Computed values

formula  system  theory  remark  overall activation barrier E_a (not ZPE-corrected) [eV]  zero-point energy (ZPE) contribution to the activation barrier [eV]  ν_0(300 °C) [s⁻¹]
subsurface N migration toward the (0001) surface of Ru  N coverage 10.5 atoms/nm² (6 per cell), most weakly bound atom moving from its most stable subsurface site (depth ≤ 2.15 Å) to its most stable surface site, the rest staying adsorbed  rev-vdW-DF2  not checked against measurements  1.39  -0.03  9.1e+12